DFT results

cubic Ni$_6$LuSe$_8$ (Fm$\bar{3}$m, #225) / PET-OMat-S (machine-learned potential) / bulk modulus B: 70 GPa
SrMgZnSi2 (P42/mmc) / DFT-PBEsol / enthalpy of formation: -0.33 eV atom⁻¹
rhombohedral Mg$_3$HgSe$_2$Te$_2$ (R3m, #160) / hybrid DFT (HSE06) / calculated minimum direct energy gap: 1.364 eV
cubic Fe$_3$MgO$_4$ (Pm$\bar{3}$m, #221), uud spin arrangement / PBEsol+SOC / magnetization M: 0.50 Bohr magnetons per atom
Zn3SnHg2S6 (P1) / DFT-PBEsol / bulk modulus B: 61 GPa
Sn2ZrSe5Te (P3m1) / MACE-MPA-0 (machine-learned potential) (remark: doubtful: it includes the strain energy of another functional's geometry) / enthalpy of formation: -0.63 eV atom⁻¹
monoclinic V$_2$ZrS$_4$ (Cm, #8), in the ZrV$_2$Se$_4$ lattice / OFR2 / magnetization M: 0.00 Bohr magnetons per atom
monoclinic Zn$_4$Cu$_4$ScYSr$_2$ (C2/m, #12) / PET-OMat-S (machine-learned potential) / Voigt–Reuss–Hill shear modulus: 17.83 GPa / Hill-averaged Young's modulus: 47.95 GPa / ν$_{VRH}$: 0.345 / longitudinal wave velocity of the polycrystalline aggregate: 3.711 km s⁻¹ / isotropic aggregate V$_S$: 1.806 km s⁻¹ / Debye temperature (elastic): 219.4 K
Ni7AuAl4 (Pm) / EAM (force field) (remark: without LO-TO splitting) / highest optical phonon frequency at Γ: 305 cm^-1
C8H18N2Te4 (C2/m) / r2SCAN+rVV10 (remark: doubtful: it includes the strain energy of another functional's geometry) / enthalpy of formation: 0.01 eV atom⁻¹
hexagonal TiGdO$_3$ (P6$_3$/mmc, #194) / MACE-MPA-0 (machine-learned potential) / single-crystal elastic constant C44: 66.15 GPa / ν$_{VRH}$: 0.357 / longitudinal wave velocity of the polycrystalline aggregate: 5.982 km s⁻¹ / isotropic aggregate V$_S$: 2.821 km s⁻¹ / Debye temperature (elastic): 400.2 K
orthorhombic WLa$_2$O$_6$ (Pmn2$_1$, #31), -2.25% isotropic strain within the (001) plane / DFT-PBEsol (remark: doubtful) / m$_h$* (harmonic average over directions): 2.147 mₑ
Zn2Ni12CuAg (Cmmm), -1.5% biaxial strain in the (001) plane / DFT-PBEsol / volume per atom: 10.9 Å3/atom
monoclinic Ti$_5$Al$_{15}$La$_3$O$_{37}$ (Cc, #9) / r2SCAN+D3(BJ) (remark: doubtful: the cell isn't fully relaxed) / calculated minimum direct energy gap: 1.716 eV
Ni6Pd2Sn3Sb (Pmm2), -0.5% uniaxial strain along [001] / DFT (r2SCAN) / lattice parameter a: 4.335 Å / unit-cell edge length b: 5.088 Å / c: 8.727 Å / D$_{calc}$: 8.996 g/cc / average distance from each atom to its closest neighbor: 2.545 Å / shortest Sb–neighbor distance in the first coordination shell: 2.616 Å
AlCl3 (R-3), on the lattice of CoCl3 / rev-vdW-DF2 / single-crystal elastic constant C33: 60.05 GPa / single-crystal elastic constant C44: 10.52 GPa / ν$_{VRH}$: 0.285
monoclinic Mn$_2$PbHgTe$_4$ (C2/m, #12), in the HgPbZn$_2$Te$_4$ lattice / DFT-PBEsol / calculated bandgap energy: 0.00 eV
CsRbO2 (C2221), C2 order with 75% unlike pairs / SevenNet-l3i5 (machine-learned potential) / energy relative to the C2/c ordering: 0.030 meV atom⁻¹
tetragonal W$_5$Se$_2$ (I4/mmm, #139) / rVV10 / lowest optical-branch frequency at the BZ center (negative for an imaginary mode): 51.16 cm^-1
trigonal Ni$_2$TiLaGe$_2$ (P$\bar{3}$m1, #164) / PET-OMat-S (machine-learned potential) (remark: without LO-TO splitting) / highest optical phonon frequency at Γ: 239 cm^-1
tetragonal Rh$_5$VNb$_4$ (P4/mmm, #123), (001)-plane biaxial strain: +1.5%, cell clamped out of plane / DFT (r2SCAN) / average distance from each atom to its closest neighbor: 2.746 Å / shortest V–neighbor distance in the first coordination shell: 2.609 Å / maximum distance from V to its first-shell neighbors: 2.873 Å
trigonal AlInSb$_2$ (P3m1, #156) / DFT (r2SCAN) / volume per atom: 32.3 Å3/atom
CuAu-ordered Ga$_2$PAs, -1% isotropic strain within the (001) plane / WC / volume per atom: 21.5 Å3/atom
trigonal Mo$_3$ZrSe$_2$Te$_6$ (P3m1, #156), in the TiMo$_3$Se$_2$Te$_6$ lattice / r2SCAN+rVV10 / average distance from each atom to its closest neighbor: 2.696 Å / average Zr-site bond length (6 nearest neighbors): 2.765 Å
hcp Ni (P63/mmc), -1% biaxial strain in the (10-10) plane / DFT (r2SCAN) / density of states within about 0.2 eV of the Fermi energy: 1.605 states/eV per atom / mean Fermi velocity ⟨v$_F$⟩: 2.443 10⁵ m/s / spin polarisation near the Fermi level: -82.11 % / maximum local spin moment: 0.743 μ_B / strain energy: 3.423 meV atom⁻¹ / mean in-plane stress (negative in compression): -4.127 GPa; vs expt.: unstrained Ni (fcc, Fm-3m): ordered moment = 0.6 μB (for Ni, 0 K, neutron diffraction)
tetragonal Al$_2$Pt$_4$MnNb (P4/mmm, #123) / DFT (r2SCAN) (remark: not the ground state; doubtful: it includes the strain energy of another functional's geometry) / enthalpy of formation: -0.77 eV atom⁻¹
Cu7Ni (Fm-3m) / DFT (r2SCAN) (remark: doubtful: it includes the strain energy of another functional's geometry) / enthalpy of formation: 0.01 eV atom⁻¹
triclinic C$_6$H$_2$Al$_2$Cl$_2$O$_4$ (P$\bar{1}$, #2) / HSE06+D3 / calculated minimum direct energy gap: 3.597 eV
monoclinic Sn$_2$Mg$_2$PAs$_3$ (Cc, #9) / HSE12s / calculated bandgap energy: 0.24 eV
chalcopyrite GaLiTe$_2$ (I$\bar{4}$2d, #122) / DFT (LDA) / volume per atom: 28.2 Å3/atom
wurtzite AlN (P63mc) / MS2 / m$_h$* (harmonic average over directions): 0.682 mₑ
Ba2La2Cu2Se3S3 (Pm), +4.5% biaxial strain in the (001) plane, other dimensions held / DFT-PBEsol (remark: doubtful) / m$_h$* (harmonic average over directions): 2.228 mₑ